r2SCAN gives S segregant at the coincidence interface between Rh(111) and β-Si$_{3}$N$_{4}$(0001) (ground-state solute site, one solute per 1.56 nm² of interface, lattice-matched at 25:3 surface cells with a 30° twist, Si$_{3}$N$_{4}$ strained by 2% and 2%) (remark: an idealized interface, with no sites tried inside the Si3N4) a shortest S-Rh distance from the solute of 2.37 Å, a Bader charge of solute S of -0.36 e and a V$_{Vor}$(S solute) of 13.9 Å³. r2SCAN gives S at the coincidence boundary between Rh (111) and TiN (001) (ground-state solute site, one solute per 1.00 nm² of interface, lattice-matched at 16:11 surface cells with a 4.3° twist, TiN strained by 2.4% and -0.8%) (remark: an idealized interface, with no sites tried inside the TiN) a shortest S-Rh distance from the solute of 2.36 Å, a shortest S-Ti distance from the solute of 2.88 Å, a shortest S-N distance from the solute of 3.12 Å, a Bader charge of solute S of -0.53 e and a V$_{Vor}$(S solute) of 14.0 Å³. r2SCAN gives S at the coincidence interface of Rh(111) with N-terminated wurtzite AlN(000-1) (most stable site, one solute atom per 0.75 nm², matched at 4:3 surface cells, rotated by 30°, AlN strained by -0.1% and -0.1%) (remark: an idealized interface, with no sites tried inside the AlN) a shortest S-Rh distance from the solute of 2.35 Å, a shortest S-N distance from the solute of 3.16 Å, a Bader charge of solute S of -0.29 e and a V$_{Vor}$(S solute) of 12.9 Å³.